compound  symmetry  system  functional  remark  conduction-band effective mass [mₑ]
F2MnS6  C2/m, monoclinic  -  PBEsol+SOC  not the ground state  0.86
SSeW  Pmma, orthorhombic  sheet, 2 monolayers  r2SCAN meta-GGA  -  0.43
AgNa2O4P  I-42m, tetragonal  -  DFT (PBEsol)  -  0.46
Au2Ca3Cl2O4Sr  Pm, monoclinic  -  r2SCAN meta-GGA  doubtful  0.59
tetragonal H4IN  -  sheet, 2 monolayers  HISS  -  0.40
SSeSnZn  P3m1, trigonal  sheet, 2 monolayers  r²SCAN+rVV10  doubtful  0.58
Ag4BrCl5Cs2  Amm2, orthorhombic  -  r2SCAN meta-GGA  -  0.45
AgGaS4Zn2  I-42m, tetragonal  -  DFT (PBEsol)  -  0.15
MgHgS2  R-3m  -  DFT (PBEsol)  -  0.27
Tl2InWO3F3  R3  -  r2SCAN meta-GGA  doubtful  1.93
Sc2O2ClBr  Pmm2  -  N12  doubtful  1.80
SbTeSe  C2/m  -  mTASK  -  0.26